{"compound": "bare (0001) face of ruthenium", "system": "reaction Ru(cymene)(chd) → Ru(cymene)* + chd* (Ru(cymene)(chd) = (1,3-cyclohexadiene)(p-cymene)ruthenium) at a full inhibitor layer of acetylacetone (enol) (bound by Hacac → C5H7O2* + ½ H2; 2.5 per nm²), 1.57 nm² cell, gas at 10 Pa", "method": "transition-state theory on optB88-vdW//r²SCAN+rVV10", "remark": "not checked against measurements; from a constrained structure, not a true saddle; its electronic state is in doubt; the final products' energy is unknown; the inhibitors move aside, over an unknown barrier; with estimated vibrations", "log10 of the net rate per site in s⁻¹ at 150 °C, ignoring competing reactions": -30.3, "log10 of the net rate per site in s⁻¹ at 250 °C, ignoring competing reactions": -25.0, "log10 of the net rate per site in s⁻¹ at 350 °C, ignoring competing reactions": -21.4}
{"compound": "InGaZnO₄ (amorphous, quench rate = 3 K/ps)", "system": "O atom (bonded to 2 In and 1 Zn; 2.70 Å from the defect) at an O vacancy holding one H (charge -1; as H on metal; the missing O was bonded to 2 In and 1 Ga; nearest metals Ga at 1.7 Å, In at 1.8 Å, In at 2.2 Å, Ga at 3.3 Å and Zn at 3.5 Å)", "method": "DFT-r2SCAN", "remark": "such values missed their lab check; a learned potential made the glass; it may ionize in a larger cell; metals trap two of the electrons, and in HSE06 such forms are almost never as stable as charge +1; the sign means little, as η is near 1", "¹⁷O QCC (C_Q) [MHz]": -3.52, "asymmetry parameter of the nuclear quadrupole interaction": 0.91}
{"compound": "hydroxylated monoclinic ZrO2(-111), with 4.5 bridging OH per nm², carrying the product of O-H* + RuCp2 → O-Ru(C5H5)* + CpH", "system": "reaction Ru(C5H5)* + H2 → RuH* + CpH, 1.33 nm² cell", "method": "r²SCAN+rVV10", "remark": "not checked against measurements; a lower path may exist; the precursor's own reaction is doubtful", "barrier height measured from the adsorbed state [eV]": 2.15, "TS energy relative to separated reactants [eV]": 2.07}
{"compound": "dissociative electron ionisation of an isolated GeH(OH) molecule into GeH⁺, neutral OH and 2 outgoing electrons", "method": "B2GP-PLYP-D3(BJ)//ωB97X-D3(BJ)", "remark": "not checked against measurements", "E_th (thermochemical, 0 K) [eV]": 12.01}
{"compound": "bare Si(100), with buckled dimers (p(2×2))", "system": "one impact of a neutral 50 eV Ar atom, incident along the normal, aimed at a point 0.1 Å from the highest Si atom, on a line that passes 0.10 Å from Si at the top and 1.82 Å from Si 1.4 Å below the top, slab at 0 K, at the moment of the greatest force on the projectile", "method": "PBEsol on r²SCAN geometries", "remark": "not checked against measurements; one trajectory, not a mean", "potential energy relative to the slab at rest and the projectile at infinity [eV]": 19.45}
{"compound": "a-SiO₂, surface OH number density = 4.1 per nm²", "system": "etch step (*O)2SiF(OH) + HF(g) + HF(g) → (*O)SiF2(OH) + *OH + HF(g) (HF breaking the Si-O back bond, with a second HF as the proton's relay), at a site where one Si atom starts bonded to F at 1.59, O at 1.59, O at 1.61, O at 1.63 Å, 1.45 nm² cell", "method": "transition-state theory on ωB97M-V//r²SCAN+rVV10 with a CCSD(T) cluster correction", "remark": "r2SCAN+rVV10 missed its lab check on barriers; one patch of a glass that a learned potential made; one site of one small amorphous model; the reference surface relaxed to a lower form; the surface is metastable, as it has a lower form", "log10 of the rate constant (s⁻¹) from the adsorbed state at 25 °C": -5.3, "log10 of the rate constant (s⁻¹) from the adsorbed state at 250 °C": 1.8, "log10 of the rate constant (s⁻¹) from the adsorbed state at 600 °C": 5.5}
{"compound": "gaseous SnF2Br2", "system": "name: dibromodifluorotin", "method": "binary-encounter-Bethe (BEB) theory on Hartree-Fock orbitals with an ωB97M-V threshold", "remark": "not checked against measurements", "σ_ion (total, electron impact, 100 eV) [Å²]": 11.2, "σ_ion (total, electron impact, 200 eV) [Å²]": 9.03, "σ_ion (total, electron impact, 500 eV) [Å²]": 5.40, "σ_ion (total, electron impact, 1000 eV) [Å²]": 3.30}
{"compound": "gaseous PtBr4", "method": "ωB97M(2)//PBE0-D3(BJ)", "remark": "a ground state's spin is unsure", "open-shell broken-symmetry singlet energy relative to the triplet [kJ/mol]": 7.3}
{"compound": "bare rutile TiO2(110)", "system": "ordered monolayer of the thiol C8H18S (R-SH → RS* + H*, R = octyl, H* on a surface anion), 2.61 molecules per nm², 1 per cell", "method": "BEEF-vdW on rev-vdW-DF2 geometries", "remark": "not checked against measurements; sensitive to the slab's thickness", "per-molecule reaction energy ΔE_r (from the uncoated surface and gaseous reactant, ΔE_r < 0 favorable) [eV]": -0.86}
{"compound": "RuF₄* on mixed Ru/Si-terminated RuSi(110) (CsCl structure)", "method": "r²SCAN+rVV10//rev-vdW-DF2", "remark": "the same calculation in rev-vdW-DF2 missed its lab check", "E_ads (negative if bound) [eV]": -3.48, "formation energy (reference species: Ru(s), HF(g), H₂(g)) [eV]": 0.09}
{"compound": "Ba-substituted m-phase ZrO₂ (P21/c) with a Ba cation fraction of 6.25% and a compensating O-vacancy fraction of 3.12%", "system": "clamped to the polar phase's (111) plane at 0% biaxial strain, in its own lowest orientation, one quasi-random Zr30Ba2O62 cell", "method": "DFT-PBEsol", "remark": "not checked against measurements; the monoclinic phase is strongly distorted", "shortest edge length of the pseudo-cubic unit cell [Å]": 4.941, "intermediate pseudocubic lattice parameter [Å]": 5.120, "largest pseudocubic lattice parameter [Å]": 5.311}
{"compound": "dissociation of adsorbed BH₂OC(CH₃)(CHC(CH₃)(O)) into acac* and BH₂* on Co(0001)", "system": "acac: acetylacetonate", "method": "optB88-vdW//rev-vdW-DF2", "remark": "not checked against measurements", "reaction energy at infinite separation of the adsorbed species [eV]": 0.33}
{"compound": "4H-SiC", "space_group": "P6₃mc", "system": "pair made of carbon-site boron and silicon-site boron (BC–BSi), 4H polytype, charge -1, spin 1/2, on the hexagonal site of Si and the quasi-cubic site of C, about Cs symmetry, nucleus: C with 1 B at 1.70 Å and 3 Si at 1.89 to 1.91 Å, 2.94 Å from the atom with the most spin", "method": "DD-PBE0 on HSE06 geometries", "isotropic HFCC for ¹³C [MHz]": 9.81, "axial component b of the carbon-13 hyperfine tensor (A∥ = a + 2b) [MHz]": 4.53, "site spin magnetisation (Voronoi-cell integration) [electrons]": 0.041}
{"compound": "amorphous In-Ga-Zn-O (In:Ga:Zn = 2:1:2)", "system": "O atom (of a hydroxyl; neighbours Ga at 1.91 Å (which has 4 O), Zn at 2.08 Å (5 O), In at 2.57 Å (6 O); H at 0.997 Å; 1.0 Å from the defect) at interstitial H (charge +1; as a hydroxyl; nearest metals Ga at 2.3 Å, Ga at 2.5 Å, Zn at 2.7 Å, Ga at 3.3 Å and In at 3.3 Å)", "method": "DFT-r2SCAN", "remark": "not checked against measurements; a learned potential made the glass; includes a lasting rearrangement of the glass; without the cell's charged background, about 0.2 eV higher per unit of positive charge; with the core hole its sign may differ", "initial-state chemical shift of the O 1s binding energy from its mean in the defect-free film [eV]": 0.96, "initial-state O 1s core-level binding energy shift relative to the same atom in the defect-free structure [eV]": 0.85}
{"compound": "gas-phase ion-pair formation e⁻ + GeHMe3 → GeMe3⁺ + H⁻ + e⁻", "method": "B2GP-PLYP-D3(BJ)//ωB97X-D3(BJ)", "remark": "not checked against measurements", "E_th (thermochemical, 0 K) [eV]": 9.31}
{"compound": "gas-phase ion-pair dissociation e⁻ + BCl₂(OSiH₃) → BCl(OSiH₃)⁺ + Cl⁻ + e⁻", "method": "CCSD(T)//ωB97X-D3(BJ)", "remark": "not checked against measurements", "E_th (thermochemical, 0 K) [eV]": 7.98}
{"compound": "reactant complex of the gas-phase oxidative addition Rh(acac)(CO) + SiH2Cl2 → Rh(SiH2Cl)(acac)Cl(CO)", "system": "singlet; acac: acetylacetonate", "method": "ωB97M-V//ωB97X-D3(BJ)", "remark": "not checked against measurements", "enthalpy at 298 K with respect to the infinitely separated reactants [kJ/mol]": -85.1}
{"compound": "interstitial oxygen near the interface between amorphous HfO₂ and the underlying amorphous InGaZn₄O₇", "system": "2.8 Å into the amorphous InGaZn4O7 from interface 1, bonded to 1 In + 1 O + 1 Zn at charge +1, bonded to 1 Ga + 3 Zn at charge -2", "method": "DFT-HSE06", "remark": "one site in one model", "M_tot (spin) for charge state 0 [μ_B]": 0.00, "nearest-neighbour distance of the O atom (O–O), q = 0 [Å]": 1.44, "q_IAO(O), charge state 0 [e]": -0.59}
{"compound": "F/NH-terminated β-Si₃N₄(0001) surface (6.0 F and 6.0 NH per nm²) after replacement of 4.0 N atoms per nm² with 3 F each", "system": "removal of one surface atom as SiF4(g), 1.50 nm² cell", "method": "rev-vdW-DF2//r²SCAN+rVV10", "remark": "not checked against measurements; a rebuilt layer, which a real surface needn't reach; an upper bound", "minimum removal energy over the sites sampled, any ligands coming from the surface [eV]": 0.71}
{"compound": "α-Al2O3", "space_group": "R-3c", "system": "Fe on Al's site, net spin 3 μB at charge +2 and 2 μB at charge +1", "method": "HISS", "remark": "this method missed its lab check", "charge-state transition level (1+/2+) referenced to the VBM [eV]": 0.62, "charge-state transition level (1+/2+) under the CBM [eV]": 8.82}
{"compound": "amorphous indium gallium oxide with an atomic In:Ga ratio of 1:1", "system": "O atom (of a hydroxyl; neighbours Ga at 1.95 Å (which has 5 O), In at 2.09 Å (6 O), In at 2.49 Å (6 O); H at 0.971 Å; 0.97 Å from the defect) at interstitial H (charge +1; as a hydroxyl; nearest metals Ga at 2.5 Å, Ga at 2.6 Å, In at 2.7 Å, In at 3.0 Å and In at 3.0 Å)", "method": "DFT-r2SCAN", "remark": "not checked against measurements; a learned potential made the glass; without the cell's charged background, about 0.2 eV higher per unit of positive charge; with the core hole its sign may differ", "initial-state chemical shift of the O 1s binding energy from its mean in the defect-free film [eV]": 0.94, "initial-state O 1s core-level binding energy shift relative to the same atom in the defect-free structure [eV]": 1.91}
{"compound": "amorphous In-Ga-Zn-O (In:Ga:Zn = 5:1:3)", "system": "In atom (bonded to 6 O; 3.97 Å from the defect) at an O vacancy holding one H (charge +1; as H on metal; the missing O was bonded to 1 Ga and 2 Zn; nearest metals Ga at 1.9 Å, Zn at 2.0 Å, Zn at 2.3 Å, In at 3.0 Å and Ga at 3.4 Å)", "method": "DFT-r2SCAN", "remark": "not checked against measurements; a learned potential made the glass; without the cell's charged background, about 0.2 eV higher per unit of positive charge; with the core hole its sign may differ", "initial-state chemical shift of the In 1s binding energy from its mean in the defect-free film [eV]": -0.32, "initial-state In 1s core-level binding energy shift relative to the same atom in the defect-free structure [eV]": 0.03}
{"compound": "GaN:In (16.7 cat%), layered hexagonal structure with the layers fixed flat", "system": "stress-free, one quasi-random Ga40In8N48 cell", "method": "r²SCAN+rVV10", "Bader charge of Ga (average) [e]": 1.69, "Bader charge of In (average) [e]": 1.65, "Bader charge of N (average) [e]": -1.69}
{"compound": "tetragonal (P4mm) BaTiO₃(001) sandwiched between short-circuited Pd(001) electrodes", "system": "16 cation planes thick, ending in TiO2 below and BaO above, fcc Pd strained to fit the film, abrupt single-domain model, polarized toward the top interface, planes counted from the interface that the polarization points away from", "method": "r²SCAN+rVV10", "remark": "not checked against measurements", "local cation–anion polar displacement normal to the interface at cation plane 13 [Å]": 0.15, "local cation–anion polar displacement normal to the interface at cation plane 14 [Å]": 0.14, "local cation–anion polar displacement normal to the interface at cation plane 15 [Å]": 0.14, "local cation–anion polar displacement normal to the interface at cation plane 16 [Å]": 0.15}
{"compound": "amorphous HfO₂ with 6.7 F atoms/nm²", "system": "Cl atom (bonded to Hf of the surface) of reacted MoO2Cl2 (split into ClMoO2 (on Hf and O) and Cl (on Hf)), coverage 0.84 per nm²", "method": "HSE06 ΔSCF on r²SCAN+rVV10 geometries", "remark": "its lab check passed, but had no case like this; one small patch, and a learned potential made the glass; the surface is metastable, as it has a lower form; other products may be lower", "Cl 2p3/2 core ionization energy (relative to the vacuum level of the surface with no adsorbate, calibrated using one experimental peak) [eV]": 203.52}
{"compound": "gas-phase reaction TaEt5 + HF → TaEt4F + C2H6", "method": "r²SCAN-D4//PBE0-D3(BJ)", "ΔH_rxn at 298 K [kJ/mol]": -230.0}
{"compound": "otherwise H-covered Si(110)", "system": "reaction SnH3* → SnH* + H2(g) (elimination from an adsorbed fragment; the group's H leaves with one of its own H atoms) at two bonded surface atoms (Ge-SnH3 and Ge-H), 1.25 nm² cell", "method": "ωB97M-V//r²SCAN+rVV10", "remark": "not checked against measurements; the surface rearranged as it relaxed", "reaction energy ΔE_r to the isolated products [eV]": 0.72, "reaction energy to the adsorbed products, before desorption [eV]": 0.65, "E_des of the gaseous product [eV]": 0.07}
{"compound": "gas-phase dissociation SnMeF3⁻ → SnF3⁻ + CH3", "method": "ωB97M-V//ωB97X-D3(BJ)", "remark": "not checked against measurements", "energy of dissociation at 0 K [eV]": 0.25}
{"compound": "Σ3 [11̄0] (554̄)/(1̄1̄8) asymmetric tilt boundary in fcc copper", "method": "r²SCAN + Landauer transport", "remark": "this method missed its lab check", "RA [fΩ m²]": 0.118, "average reflection probability R for electrons incident from the (554̄) grain [%]": 11.5, "average reflection probability R for electrons incident from the (1̄1̄8) grain [%]": 11.9, "G/A (Landauer) [×10¹⁵ S/m²]": 0.9882}
{"compound": "an isolated pair of neutral Sc and Cr atoms", "system": "lowest electronic state found, classical scattering by the repulsive part of the potential, by centre-of-mass energy", "method": "scalar-relativistic LDA", "remark": "not checked against measurements", "transport cross section at 100 eV [Å²]": 2.93, "transport cross section at 300 eV [Å²]": 1.79, "transport cross section at 1000 eV [Å²]": 0.969, "transport cross section at 3000 eV [Å²]": 0.465}
{"compound": "TiSi", "space_group": "Pnma", "system": "titanium–silicon divacancy", "method": "DFT-PBEsol", "remark": "the same calculation in r2SCAN missed its lab check on diffusion in compounds", "migration barrier along the a axis [eV]": 1.75, "total activation enthalpy of diffusion along [100], ΔH_f + ΔH_m, at stoichiometry and 300 °C [eV]": 5.74, "migration barrier along b [eV]": 1.24, "activation energy Q for diffusion ∥ b, defect formation energy plus migration barrier, stoichiometric compound at 300 °C [eV]": 5.23, "migration energy E_m (∥ c) [eV]": 1.88, "E_a of diffusion along [001], formation energy included, stoichiometric material at 300 °C [eV]": 5.87}
{"compound": "bare (110) face of RuAl", "system": "Si atom (in BrSi; bonded to Br, and to 2 Ru of the surface) of reacted SiBr4 (split into BrSi (on Ru), 2 × Br (on Al and Ru) and Br (on Ru)), coverage 1.00 per nm²", "method": "r²SCAN on r²SCAN+rVV10 geometries", "remark": "other products may be lower", "ground-state Bader charge of Si [e]": 1.08, "atoms-in-molecules (AIM) charge on Si with the core vacancy present and its charge counted [e]": 0.01, "extra electrons in the adsorbate's Bader volumes with the core hole relative to the ground state (overestimate of charge transfer)": 1.74}